r2SCAN+rVV10 and r2SCAN gives IOPr [P4/nmm] an electron polaron effective mass of 2.7 mₑ.
r²SCAN predicts that MgWO4 [P2/c] has an electron polaron effective mass of 4.8 mₑ and a h⁺ polaron eff. mass of 5.9 mₑ.
r²SCAN gives B₁₄Cl₂Li₁₀O₂₅ [F23] an electron polaron effective mass of 6.6 mₑ.
r²SCAN predicts that O₈Pt₃Zn₂ [C2/m] has an electron polaron effective mass of 1.5 mₑ.
r²SCAN gives CaO₂ [C2/c] an electron polaron effective mass of 5.5 mₑ.
r²SCAN predicts that O₆Sr₂TaTm [P2₁/c] has an electron polaron effective mass of 1.7 mₑ.
r²SCAN predicts that ZrSnO4 [C2/c] has an electron polaron effective mass of 1.1 mₑ.
r²SCAN predicts that LiO₂Pr [P2₁/c] has an electron polaron effective mass of 3.8 mₑ.
r²SCAN gives YSc3(BO3)4 [P-1] an electron polaron effective mass of 5.1 mₑ.
r²SCAN gives half-Heusler NiSbTm an electron polaron effective mass of 0.70 mₑ.
r²SCAN gives alpha-N₄Si₃ an electron polaron effective mass of 1.1 mₑ.
r²SCAN gives Al₂O₆W [P3̄1m] an electron polaron effective mass of 5.9 mₑ.
r2SCAN+rVV10 and r2SCAN gives BiLa₃S₆ [R3̄] an electron polaron effective mass of 2.4 mₑ and a h⁺ polaron eff. mass of 1.9 mₑ.
r²SCAN gives Na₂O₂₁P₆Ta₂ [P6₃/m] an electron polaron effective mass of 7.1 mₑ.
r²SCAN gives PRhS [Pca2₁] an electron polaron effective mass of 0.58 mₑ.